AlYO3 (space group C2/c) by DFT-r2SCAN => magnetic moment 0.00 μB/atom
GaCu3Ca4 (space group Amm2) by DFT-PBEsol => formation energy -0.18 eV atom⁻¹
Al3ZnK2Cs2Si4 (space group Cmm2) by DFT-r2SCAN => crystallographic density D_x 2.93 g/cm³, E_coh 2.92 eV atom⁻¹, electronic density of states at the Fermi level N(E_F) 0.176 per eV per atom
Ga4SnSb2Se (space group I-42m) by r2SCAN+rVV10 => formation energy -0.23 eV atom⁻¹